DFT results

SrCuIn3 in I4mm, (100) surface plane, slab thickness = 4.5 Å by PBEsol → electronic DOS in a window of about ±0.2 eV centered on the Fermi energy 0.860 states/eV per atom
Ta2Pd3 in I4/mmm, W_Ta, substituted fraction x = 1/10 by TM (remark: doubtful: it includes the strain energy of another functional's geometry) → ΔE_sub 0.64 eV
Ba6RhPd2Au in R3 by PBEsol → electronic DOS in a window of about ±0.4 eV centered on the Fermi energy 0.609 states/eV per atom
TiSn4S5Se5, P substituting for S (site 1 of 5) in a sheet, 1 in 10 by LDA (remark: doubtful) → total magnetic moment per cell 0.020 μB, maximum local spin moment 0.002 μB
MgVPd14 in P4/mmm, neutral Pd vacancy (site 5 of 5), 32-atom cell, from the pure elements by r²SCAN → formation energy 1.40 eV
SrIr2GaSn in P4/nmm, neutral C_i, 30-atom supercell by r²SCAN → maximum host-atom displacement 0.606 Å
Mg4Sc5Rh in P4/mmm by r²SCAN+rVV10 → ΔEf -0.24 eV per atom
Ti4IrCu in P4/mmm, (110) surface plane, slab thickness = 8.5 Å by HSE03 → workfunction 4.09 eV
RhTaO4 in P2/c by HSE06 → minimum atomic pair distance r_min 1.924 Å
Hf3VC2As2 in P3m1, neutral Hf vacancy (site 3 of 3), 32-atom cell, from the pure elements by PET-OMAD-S (machine-learned potential) → formation energy 4.88 eV
Hf5ZrN6 in R32, neutral Va_Zr, 48-atom supercell, elemental reference states by r²SCAN+SOC (remark: doubtful: it includes the strain energy of another functional's geometry) → formation energy 3.56 eV
BaTiSn2O6 in P4mm by r²SCAN (remark: doubtful: the cell may not be fully relaxed) → volume per atom 13.3 Å3/atom